Computed values

Task: estimate the r2SCAN meta-GGA result for Ni at the Σ9 (221)[1-10] symmetric tilt grain boundary in fcc Ag (substituting for Ag 3.9 Å from the boundary plane, one solute atom per 0.76 nm²) (remark: this method missed its lab check).
Answer: E_seg relative to a substitutional site in bulk Ag (negative if bound) 0.04 eV